First-principles data

Ca3SiO5 in P-43m by r²SCAN (remark: doubtful: two programs disagree under PBEsol) => E_form -3.23 eV atom⁻¹; vs observed: Ca3SiO5 (hatrurite, R3m): formation enthalpy -2929 kJ/mol (298 K)